## wurtzite AlN (P6_3mc), vacancy–B complex (V(N)–B(Al)), charge 0, spin 1/2, about Cs symmetry, nucleus: Al with 4 N at 1.88 to 1.94 Å, 3.01 Å from the atom with the most spin
HSE06 results
remark: the isotropic part lacks core polarization
smallest-magnitude principal component of A(²⁷Al): 14.4 MHz
intermediate-magnitude principal value of the ²⁷Al hyperfine tensor: 15.3 MHz
largest-magnitude principal value of the ²⁷Al hyperfine tensor: 17.5 MHz

## α-Al2O3, W interstitial (W(i)), charge +2, spin 1, about S6 symmetry, nucleus: Al with 6 O at 1.81 to 2.00 Å, 2.89 Å from the atom with the most spin, mean of 6 alike
HSE06 results
remark: the isotropic part lacks core polarization
smallest-magnitude principal component of A(²⁷Al): 4.05 MHz
intermediate-magnitude principal value of the ²⁷Al hyperfine tensor: 4.21 MHz
largest-magnitude principal value of the ²⁷Al hyperfine tensor: 6.20 MHz